| Compound | System | Functional | Remark | Net s spin on the atom (in its PAW sphere) [electrons] |
|---|---|---|---|---|
| amorphous InGaZnO4 of low density (5.53 g/cm³) | H atom (neighbours Zn at 1.62 Å (which has 3 O), Zn at 1.69 Å (3 O); nearest O at 2.75 and 2.84 Å) at an O vacancy holding one H (charge 0; as H on metal; the missing O was bonded to 1 In and 2 Zn; nearest metals Zn at 1.3 Å, Zn at 2.1 Å, In at 2.1 Å, Ga at 3.1 Å and Zn at 3.7 Å) | HSE06 on r2SCAN geometries | a learned potential made the glass; it may ionize in a larger cell; this form is never the stable one in HSE06 | 0.023 |